Simulation summary

We ran HSE06 on electron transport in NaCl-type PrBi and found that its Seebeck coefficient at 600 K (doping 1e+18 per cm³) is -7 μV/K, its Seebeck coefficient at 600 K (doping 1e+19 per cm³) is -7 μV/K, its Seebeck coefficient at 600 K (doping 1e+20 per cm³) is -9 μV/K and its Seebeck coefficient at 600 K (doping 1e+21 per cm³) is -18 μV/K. When rhombohedral CdAlAsSe [R3m] is calculated with r²SCAN+rVV10, the percent change of axes for 1 percent of volume (a) is 0.36 and the percent change of axes for 1 percent of volume (c) is 0.28. When Ba2MoO5 [P1] is calculated with r2SCAN (remark: signs depend on the cell's orientation), the second-harmonic coefficient (d13) is 0.88 pm/V, the second-harmonic coefficient (d11) is -0.85 pm/V, the second-harmonic coefficient (d14) is 0.20 pm/V, the second-harmonic coefficient (d33) is 0.07 pm/V, the second-harmonic coefficient (d22) is 0.06 pm/V and the second-harmonic coefficient (d23) is 0.04 pm/V. When C18H18CoN4O6 [P-1] is calculated with r²SCAN+rVV10 (remark: without LO-TO splitting), the top optical phonon is 3565 cm-1. When triclinic CaAsP2 [P-1] (T/K = 300) is calculated with r2SCAN, the median free path (heat carriers) is 29 nm, the median speed (heat carriers) is 3.0 km/s and the median lifetime (heat carriers) is 9.2 ps. We ran r²SCAN + spin-orbit coupling on electron transport in monoclinic InB5O8(OH)2 [C2] and found that its Seebeck coefficient at 900 K (doping 1e+18 per cm³) is -685 μV/K, its Seebeck coefficient at 900 K (doping 1e+19 per cm³) is -487 μV/K, its Seebeck coefficient at 900 K (doping 1e+20 per cm³) is -291 μV/K and its Seebeck coefficient at 900 K (doping 1e+21 per cm³) is -110 μV/K. When hole carriers in tetragonal Sr2Sb [I4/mmm] is calculated with HSE06 + spin-orbit coupling, the Seebeck coefficient at 300 K (doping 1e+18 per cm³) is 5 μV/K, the Seebeck coefficient at 300 K (doping 1e+19 per cm³) is 7 μV/K, the Seebeck coefficient at 300 K (doping 1e+20 per cm³) is 29 μV/K and the Seebeck coefficient at 300 K (doping 1e+21 per cm³) is 13 μV/K. When hole carriers in α-SnSe [Pnma] is calculated with HSE06 + spin-orbit coupling, the Seebeck coefficient at 300 K (doping 1e+18 per cm³) is 477 μV/K, the Seebeck coefficient at 300 K (doping 1e+19 per cm³) is 283 μV/K, the Seebeck coefficient at 300 K (doping 1e+20 per cm³) is 123 μV/K and the Seebeck coefficient at 300 K (doping 1e+21 per cm³) is 28 μV/K.